First-principles data

According to HSE06 on r2SCAN+rVV10 geometries, a (111) slab in vacuum with 3 cation layers cut from bulk rhombohedral HfO$_{2}$ (space group R3) (hkl for a 5.1 × 5.1 × 5.1 Å cell, adsorbate-free, P+ and P− faces assigned as cut) (remark: not checked against measurements) has an energy of the crystal that it was cut from relative to the bulk monoclinic (P21/c) phase of 210.9 meV per cation.
At the one-shot HSE06 on r2SCAN+rVV10 orbitals and geometries level, a vacuum-separated Hf$_{0.5}$Zr$_{0.5}$O$_{2}$ (110) slab containing 6 cation planes and constructed from the tetragonal structure (space group P42/nmc) (orientation given in the axes of a 3.6 × 3.6 × 5.2 Å cell, Hf planes alternating with Zr planes, 2 H$_{2}$O per surface, in-plane cell area 26 Å²) (remark: not checked against measurements) shows an energy of the crystal that it was cut from relative to the bulk monoclinic (P21/c) phase of 125.9 meV per cation.
According to PBEsol on r2SCAN+rVV10 geometries, a vacuum-separated ZrO$_{2}$ (110) slab containing 6 cation planes and constructed from the tetragonal structure (space group P42/nmc) (planes indexed in a 3.6 Å × 3.6 Å × 5.2 Å cell, peroxide-type O adatom coverage of 1 per 26 Å² cell on each face) (remark: not checked against measurements) has an energy of the crystal that it was cut from relative to the bulk monoclinic (P21/c) phase of 78.7 meV per cation.